Task: estimate the DFT (r2SCAN) result for Mg5Si (R-3m, #166).
Answer: density 1.97 g/cc, energy relative to competing phases 200 meV/atom, energy of cohesion 2.11 eV/atom and DOS at E_F 0.36 per eV per atom

Task: estimate the DFT (r2SCAN) result for Mg4Si (I4/mmm).
Answer: density 1.85 g/cc, energy relative to competing phases 284 meV/atom, energy of cohesion 2.14 eV/atom and DOS at E_F 0.43 per eV per atom

Q: What does r2SCAN+U give for Y4Cu4O9 (Pmm2, #25)?
A: The density is 5.06 g/cc and the energy relative to competing phases is 57 meV/atom.

Q: What does DFT (r2SCAN) give for Pr2RhPt3 (R-3m, #166)?
A: The density is 13.87 g/cc, the energy relative to competing phases is -1 meV/atom and the DOS at E_F is 0.77 per eV per atom.

Task: estimate the DFT (r2SCAN) result for GeRu2O5 (P2_1/c, #14).
Answer: density 7.14 g/cc, energy relative to competing phases 84 meV/atom and energy of cohesion 5.10 eV/atom

Q: What does r2SCAN+rVV10 give for BiScIrO6 (P321, #150)?
A: The density is 7.86 g/cc, the energy relative to competing phases is 76 meV/atom and the energy of cohesion is 5.24 eV/atom.

Q: What does r2SCAN+rVV10 give for Zn3HfPN5 (Cm)?
A: The density is 7.16 g/cc, the energy relative to competing phases is 18 meV/atom and the energy of cohesion is 4.76 eV/atom.

Task: estimate the DFT (r2SCAN) result for MnAl3Ge (P-1, #2) (spin-unpolarized).
Answer: density 4.72 g/cc, energy of cohesion 3.53 eV/atom and DOS at E_F 0.498 per eV per atom

Q: What does DFT (r2SCAN) give for Mn2Pt2Al (I4/mmm)?
A: The density is 11.90 g/cc, the energy relative to competing phases is 91 meV/atom, the energy of cohesion is 4.99 eV/atom and the DOS at E_F is 0.37 per eV per atom.

Q: What does DFT (r2SCAN) give for Sr3PbS (Cmcm)?
A: The density is 4.69 g/cc, the energy relative to competing phases is 103 meV/atom, the energy of cohesion is 3.54 eV/atom and the DOS at E_F is 0.36 per eV per atom.

Task: estimate the r2SCAN+rVV10 result for Mo3CoP4 (P-6m2, #187).
Answer: density 7.15 g/cc, energy relative to competing phases 1 meV/atom, energy of cohesion 5.33 eV/atom and DOS at E_F 0.33 per eV per atom

Q: What does DFT (r2SCAN) give for NaTaWN4 (Pnma)?
A: The density is 9.09 g/cc, the energy relative to competing phases is 86 meV/atom and the energy of cohesion is 5.92 eV/atom.

Task: estimate the r2SCAN+rVV10 result for MgSb5 (P-3m1, #164).
Answer: density 6.01 g/cc, energy relative to competing phases 28 meV/atom, energy of cohesion 2.74 eV/atom and DOS at E_F 0.20 per eV per atom

Q: What does DFT (r2SCAN) give for MgGaCl3 (R-3c)?
A: The density is 2.83 g/cc, the energy relative to competing phases is 112 meV/atom and the energy of cohesion is 3.24 eV/atom.

Task: estimate the DFT (r2SCAN) result for BaCaPd2O5 (Aem2, #39).
Answer: density 6.42 g/cc, energy relative to competing phases 124 meV/atom, energy of cohesion 4.62 eV/atom and DOS at E_F 0.03 per eV per atom

Q: What does r2SCAN+rVV10 give for LaBi3O6 (C2, #5)?
A: The density is 8.00 g/cc, the energy relative to competing phases is 42 meV/atom and the energy of cohesion is 4.83 eV/atom.

Task: estimate the r2SCAN+rVV10 result for NiP2Se7 (C2/m).
Answer: density 4.54 g/cc, energy relative to competing phases 31 meV/atom and energy of cohesion 3.22 eV/atom

Q: What does DFT (r2SCAN) give for LaCr3Sn (P2_1/m, #11)?
A: The density is 6.52 g/cc, the energy relative to competing phases is 108 meV/atom, the energy of cohesion is 3.79 eV/atom and the DOS at E_F is 0.31 per eV per atom.

Task: estimate the DFT (r2SCAN) result for La2YCuO5 (P21/m).
Answer: density 5.88 g/cc, energy relative to competing phases 62 meV/atom and energy of cohesion 6.50 eV/atom

Task: estimate the DFT (r2SCAN) result for Ta2PtSn3 (P3m1, #156).
Answer: density 10.36 g/cc, energy relative to competing phases 87 meV/atom, energy of cohesion 5.43 eV/atom and DOS at E_F 0.43 per eV per atom

Task: estimate the r2SCAN+rVV10 result for Cd4AlPTe4 (P21).
Answer: density 5.37 g/cc, energy relative to competing phases 47 meV/atom and energy of cohesion 2.78 eV/atom

Q: What does DFT (r2SCAN) give for NiMnTi2N4 (P2/c, #13)?
A: The density is 5.29 g/cc, the energy relative to competing phases is 129 meV/atom and the energy of cohesion is 5.57 eV/atom.

Q: What does r2SCAN+rVV10 give for SnTe2 (P-3m1, #164) (spin-unpolarized)?
A: The density is 6.41 g/cc, the energy of cohesion is 2.97 eV/atom and the DOS at E_F is 0.322 per eV per atom.

Task: estimate the DFT (r2SCAN) result for CsBaLaIrO6 (F-43m, #216).
Answer: density 7.19 g/cc, energy relative to competing phases 9 meV/atom and energy of cohesion 5.26 eV/atom

Q: What does r2SCAN+U give for CeVF6 (C2/m, #12)?
A: The density is 3.49 g/cc and the energy relative to competing phases is 74 meV/atom.

Q: What does DFT (r2SCAN) give for Mo7B2 (Pmmm)?
A: The density is 9.41 g/cc, the energy relative to competing phases is 218 meV/atom, the energy of cohesion is 5.77 eV/atom and the DOS at E_F is 0.75 per eV per atom.

Q: What does r2SCAN+rVV10 give for Au4PCl (C2/m, #12)?
A: The density is 10.72 g/cc, the energy relative to competing phases is 102 meV/atom, the energy of cohesion is 3.47 eV/atom and the DOS at E_F is 0.17 per eV per atom.

Q: What does r2SCAN+rVV10 give for B3AsP2 (Imm2, #44)?
A: The density is 3.82 g/cc, the energy relative to competing phases is 10 meV/atom and the energy of cohesion is 5.21 eV/atom.

Task: estimate the r2SCAN+rVV10 result for MnRu2Se5 (Pmn21).
Answer: density 7.31 g/cc, energy relative to competing phases 52 meV/atom and energy of cohesion 4.39 eV/atom

Task: estimate the DFT (r2SCAN) result for CsSiNH4F14 (P2_1, #4).
Answer: density 2.66 g/cc and energy of cohesion 3.43 eV/atom

Q: What does DFT (r2SCAN) give for Co3Al2B2 (Cmmm, #65)?
A: The density is 6.20 g/cc, the energy relative to competing phases is 46 meV/atom, the energy of cohesion is 5.16 eV/atom and the DOS at E_F is 0.29 per eV per atom.

Task: estimate the DFT (r2SCAN) result for V2CoH6 (Immm, #71).
Answer: density 4.90 g/cc, energy relative to competing phases 53 meV/atom, energy of cohesion 3.26 eV/atom and DOS at E_F 0.24 per eV per atom